Calculated properties

At the PBE level, the (11-20) ordered PbS0.8Te0.2 surface (No. 166) (4.3 Å thick) shows a specific surface energy of 0.16 J m-2.

According to PBEsol, the (1 1 0) VCo2Al surface (No. 225) (4.0 Å thick) has a specific surface energy of 2.38 J m-2.

According to MEAM (force field), the (1 1 0) bcc iron surface (No. 229) (11.8 Å thick) has a specific surface energy of 2.35 J m-2. Measurements on Fe (Im-3m) find a mean surface energy of 2 J/m².

According to WC, the (1 1 0) rock-salt cesium chloride surface (7.5 Å thick) has a specific surface energy of 0.24 J m-2.

According to PBEsol, the (11-20) surface of wurtzite ZnTe (P63mc) (6.4 Å film) has a specific surface energy of 0.31 J m-2. Experimentally, ZnTe (F-43m) has a surface energy of 0.56 J/m² ((110) face, fracture energy, fracture experiments).

At the LDA level, the (0 1 0) m-zirconium dioxide surface (5.2 Å thick) (remark: doubtful: it includes the strain energy of another functional's geometry) shows a specific surface energy of 2.63 J m-2. Measurements on ZrO2 (monoclinic, P21/c) find a mean surface energy of 3.4 J/m² (surface enthalpy, anhydrous surface, averaged over facets, calorimetry on nanoparticles).

At the r²SCAN level, a (0 0 1) slab of CaMoO4 (calcium molybdate) (No. 88) (5.5 Å thick) shows a specific surface energy of 0.53 J m-2.

At the PBE level, the (1 1 0) zircon-type ZrSiO4 surface (4.7 Å thick) (remark: doubtful: it includes the strain energy of another functional's geometry) shows a specific surface energy of 1.09 J m-2.

At the r²SCAN level, the (1 1 0) TiNbGe4 surface (No. 22) (8.6 Å thick) (remark: doubtful: it includes the strain energy of another functional's geometry) shows a specific surface energy of 1.84 J m-2.

According to r²SCAN, the (1 0 0) In4GaP2As3 surface (No. 44) (4.2 Å thick) (remark: doubtful: it includes the strain energy of another functional's geometry) has a specific surface energy of 0.52 J m-2.

At the PBEsol level, the (0001) surface of LiAg2 (P-3m1) (20.5 Å film) (remark: doubtful: it includes the strain energy of another functional's geometry) shows a specific surface energy of 0.80 J m-2.

At the PBEsol level, a (1 1 0) slab of CdTe (cadmium telluride) (11.4 Å thick) shows a specific surface energy of 0.28 J m-2.

At the PBE level, a (1 1 0) slab of Ta2O5 (tantala) (No. 65) (14.9 Å thick) shows a specific surface energy of 0.59 J m-2.

At the PBEsol level, the (1 1 0) RuIr surface (No. 123) (9.5 Å thick) shows a specific surface energy of 3.53 J m-2.

According to PBEsol, a (0 0 1) slab of TiN (titanium nitride) (6.3 Å thick) has a specific surface energy of 1.48 J m-2.

At the PET-OMat-S (machine-learned potential) level, the (001) surface of orthorhombic NiGe (Pnma) (8.6 Å film) shows a specific surface energy of 1.25 J m-2.

According to MS2, the (0 0 1) TaVO5 surface (No. 11) (12.4 Å thick) (remark: doubtful: it includes the strain energy of another functional's geometry) has a specific surface energy of 0.68 J m-2.

At the PBE level, the (11-20) Be3CdS2Te2 surface (No. 160) (5.9 Å thick) shows a specific surface energy of 0.30 J m-2.

At the PBEsol level, the (11-20) surface of TiAlN2 (P3m1) (9.5 Å film) shows a specific surface energy of 1.79 J m-2.

According to PBEsol, a (1 1 1) slab of Cu (copper) (8.2 Å thick) has a specific surface energy of 1.62 J m-2. As measured, Cu (Fm-3m) has a mean surface energy of 1.78 J/m².

At the PBEsol level, the (0 0 1) B20 nickel monosilicide surface (11.2 Å thick) shows a specific surface energy of 1.06 J m-2.

At the MACE-MPA-0 (machine-learned potential) level, the (110) surface of V (Im-3m) (12.6 Å film) shows a specific surface energy of 2.50 J m-2. When V (bcc, Im-3m) is measured, the mean surface energy is 2.5 J/m².

At the PBEsol level, the (1 1 0) TaAl surface (No. 123) (11.9 Å thick) shows a specific surface energy of 2.27 J m-2.

According to rev-vdW-DF2, the (0 0 1) B20 RuGe surface (No. 198) (4.9 Å thick) has a specific surface energy of 1.48 J m-2.

At the SevenNet-l3i5 (machine-learned potential) level, the (1 0 0) ordered Zr0.5Ti0.5O2 surface (No. 12) (12.2 Å thick) shows a specific surface energy of 0.78 J m-2.

At the EAM (force field) level, the (10-10) Mg5Au surface (No. 155) (4.6 Å thick) shows a specific surface energy of 0.56 J m-2.

At the PBEsol level, a (0 1 0) slab of SiO2 (silica) (No. 9) (8.8 Å thick) (remark: doubtful: it includes the strain energy of another functional's geometry) shows a specific surface energy of 1.73 J m-2. In experiments on SiO2 (amorphous), the mean surface energy is 0.259 J/m² (296 K, surface enthalpy, dried precipitated silica gel, heat of solution calorimetry).

According to PBE, the (010) surface of CuSe2 (Pnnm) (9.2 Å film) (remark: doubtful: it includes the strain energy of another functional's geometry) has a specific surface energy of 0.05 J m-2.

According to PET-OMat-S (machine-learned potential), the (100) surface of Ti2IrNiGe2 (Pmn21) (3.9 Å film) has a specific surface energy of 1.71 J m-2.

According to r²SCAN, the (0 0 1) In2MoO6 surface (No. 136) (14.4 Å thick) has a specific surface energy of 1.38 J m-2.

According to r²SCAN, the (101) surface of La2BiO2 (I4/mmm) (3.9 Å film) (remark: doubtful: it includes the strain energy of another functional's geometry) has a specific surface energy of 0.80 J m-2.

At the PET-OMAD-S (machine-learned potential) level, the (0 1 0) WMoGe2Si2 surface (No. 38) (9.3 Å thick) shows a specific surface energy of 1.90 J m-2.